First-principles data

At the r2SCAN meta-GGA level, Ba2GeTe2Se2 (P21/m) shows an E_f of -1.45 eV/atom.

According to HSE06 hybrid DFT, InTa3O9 (P21/m) has an E_f of -2.65 eV/atom.

According to the study of a defect (r²SCAN+rVV10, against HSE06's band edges), a K interstitial defect (K(i)) in ordered Sb2Se2.25S0.75 (P-1) has an E_f(defect) at EF = (EV + EC)/2 for the most favorable chemical potentials of 1.41 eV and an interstitial formation energy at mid-gap (elemental reference) of -1.17 eV.

At the G₀W₀@r²SCAN, with the vacuum from r²SCAN level, the (0 1 0) surface of tin niobium oxide SnNbO4 (Cm) (against: water) shows an ionization energy (G0W0) of 6.78 eV and an electron affinity χ at the G_0W_0 level of 4.39 eV.